DFT results

compound & space group & system & functional & remark & result \\
\hline
SnCdPb₃Te₅(010) surface & Cm, no. 8 & slab thickness = 6.7 Å & HISS & doubtful: it includes the strain energy of another functional's geometry & γ_surf 0.37 J/m2 \\
ordered Pt₂Ge₀.₂Si₀.₈(100) surface & C2/m, no. 12 & slab thickness = 10.2 Å & DFT (r2SCAN) & - & N(E) within ~0.2 eV of EF 0.333 states/eV per atom \\
Al₃Pd₂Co(110) surface & P4/mmm, no. 123 & slab thickness = 4.1 Å & DFT (r2SCAN) & - & calculated energy band gap 0.00 eV \\
W3Al8 & C2/m & (100) surface, 13.4 Å film & PET-MAD-S 1.6 (machine-learned potential) & - & γ_surf 2.34 J/m2 \\
Co₂Mo(001) surface & Cmcm, no. 63 & slab thickness = 6.1 Å & DFT (r2SCAN) & doubtful & workfunction 4.72 eV \\
AlCd₂AgS₄(100) surface & I4̄2m, no. 121 & slab thickness = 14.3 Å & DFT (PBEsol) & - & γ_surf 0.68 J/m2 \\
AgMo₅ & C2/m, no. 12 & - & HISS & - & N(E) within ~0.2 eV of EF 0.399 states/eV per atom \\
CuSO₄ & - & neutral missing O atom (2-fold site) in a sheet, 24-atom simulation cell & hybrid DFT (HSE06) & doubtful & ionization potential 8.68 eV \\
Al₂Pt₇CaBa₂ & C2/m, no. 12 & Cd replacing Al, 1/6 substitution & r²SCAN+SOC & doubtful: it includes the strain energy of another functional's geometry & ΔE_sub 2.19 eV \\
AlIrTaLi & F4̄3m, no. 216 & - & EV93 & - & directional harmonic mean hole mass ⟨1/mh*⟩⁻¹ 0.314 mₑ \\
GaIn₂Sb₃ & P3m1, no. 156 & Sn replacing Sb (site 4 of 6), 1/18 substitution & SG4 & - & calculated energy of the lowest unoccupied state relative to the highest occupied state 0.000 eV \\
Nb₂Ti₃ & I4/mmm, no. 139 & neutral H interstitial, Nb-rich case, periodic cell with 25 atoms & hybrid DFT (HSE06) & doubtful: it includes the strain energy of another functional's geometry & E_form -0.85 eV \\
Bi₂La₃Te(112̄0) surface & P3̄m1, no. 164 & slab thickness = 9.2 Å & DFT (PBEsol) & - & γ_surf 0.92 J/m2 \\
Al₈Cu₂Ni₂Pt₃Co & I4mm, no. 107 & - & MACE-MPA-0 (machine-learned potential) & - & transverse wave speed cT in a polycrystalline solid 2.520 km s⁻¹; Debye characteristic temperature from elastic data 355.9 K \\
CdO(0001) surface & P6₃/mmc, no. 194 & slab thickness = 9.5 Å & DFT-LDA & - & ionization potential 5.67 eV \\
Ni₁₀PdCo & Imm2, no. 44 & - & r²SCAN+rVV10 & - & N(E) within ~0.4 eV of EF 1.315 states/eV per atom; spin polarisation of the electronic states near the Fermi level -77.17 %; maximum site-projected spin moment 2.062 μB \\
KYSiS4 & P21 & Ga substituting for Si, 1 in 4 & DFT (r2SCAN) & - & lattice parameter a 6.473 Å; cell parameter along the b axis 6.491 Å; lattice parameter c 8.669 Å; ⟨d⟩ from the doped site to its 4 NNs 2.257 Å; volume change per atom -0.222 % \\
IrTaGe & F4̄3m, no. 216 & - & DFT (PBEsol) & without LO-TO splitting & highest Γ-point phonon frequency 209 cm⁻¹ \\
SnZr₂(101) surface & I4/mcm, no. 140 & slab thickness = 8.7 Å & optB88-vdW & - & workfunction 3.41 eV \\
Ta2W3 & R-3m & (11-20) surface, 9.0 Å film & DFT (PBEsol) & - & γ_surf 3.26 J/m2 \\
Ge₂SbTe₄ & P1̄, no. 2 & Se replacing Te (5-fold site), 1/20 substitution & hybrid DFT (HSE06) & - & ΔE_sub -0.13 eV \\
ZrGa2-type Al₂Ti & - & - & DFT (PBEsol) & - & N(E) within ~0.4 eV of EF 0.484 states/eV per atom \\
CuAuCaGe₂(100) surface & I4̄m2, no. 119 & slab thickness = 8.5 Å & DFT (r2SCAN) & doubtful & N(E) within ~0.2 eV of EF 0.380 states/eV per atom \\
Sr5CaAs4P2 & Amm2 & - & hybrid DFT (HSE06) & - & calculated energy band gap 0.72 eV \\
In3GaAl3P7 & Cm & neutral P vacancy (site 7 of 7), 42-atom cell & DFT-LDA & doubtful & total magnetic moment per cell 0.449 μB; maximum site-projected spin moment 0.073 μB \\
FeRuZrSc & F4̄3m, no. 216 & - & mBEEF & doubtful: it includes the strain energy of another functional's geometry & formation enthalpy -0.42 eV per atom \\
MgCN₂ & Pnma, no. 62 & - & hybrid DFT (HSE06) & - & lattice parameter a 10.84 Å; cell parameter along the b axis 3.270 Å; lattice parameter c 4.793 Å \\
Cr₃Hf₂Si & P6₃/mmc, no. 194 & - & DFT-LDA & - & N(E) within ~0.4 eV of EF 0.922 states/eV per atom \\
In₄Ag₂RhBa(112̄0) surface & R3̄m, no. 166 & slab thickness = 6.9 Å & DFT (r2SCAN) & - & γ_surf 0.70 J/m2 \\
Al₂In₂NAs₃ & Amm2, no. 38 & Cd replacing In (next to 2 As and 2 N), x_Cd = 12.5% & r²SCAN+D4 & - & N(E) within ~0.4 eV of EF 0.234 states/eV per atom \\
La₂MgCa & P4/mmm, no. 123 & Sr replacing Ca, 1/8 substitution & DFT (r2SCAN) & - & lattice parameter a 4.051 Å; lattice parameter c 8.846 Å; ⟨d⟩ from the doped site to its 14 NNs 4.008 Å; volume change per atom 1.025 % \\
Ni₄Pt₂Co(112̄0) surface & R3m, no. 160 & slab thickness = 5.2 Å & DFT (PBEsol) & - & workfunction 4.87 eV \\